## SiO2/Si(110), O atom (bonded to 2 Si at 1.62 to 1.64 Å with an angle of 127°; 2.3 Å from the defect's centre; 2.3 Å into the amorphous SiO2 from the interface) at an O vacancy (charge 0; 0.6 Å into the amorphous SiO2 from the interface) in a stack
HSE results
remark: one small model of the interface
ground-state intrinsic atomic orbital (IAO) charge on the oxygen atom: -0.90 e